Computed values

DFT-r2SCAN gives one added water molecule (whole or as two hydroxyls) in amorphous In-Zn oxide (In:Zn = 1:5) (at a site beside a void where it rests at charge 0 as two hydroxyls, with O bonded to Zn at 2.05 Å, Zn at 2.06 Å, Zn at 2.21 Å, and O bonded to Zn at 1.95 Å, Zn at 2.01 Å, Zn at 2.05 Å, Fermi level at the conduction band minimum, against water vapour) (remark: a learned potential made the glass; not checked against measurements, and a related check on crystals missed; without dispersion; one site in one model; includes a lasting rearrangement of the glass) a defect formation energy, q = 0 of -0.36 eV.

DFT-PBEsol predicts that AlN (wurtzite), Mg content 16.7% and Hf content 16.7% of cation sites ((0001) film at +3% biaxial strain, one quasi-random Al32Mg8Hf8N48 cell, single domain) (remark: the same calculation in r2SCAN+rVV10 missed its lab check) has an out-of-plane d33,f of a substrate-clamped film of 29.12 pm/V.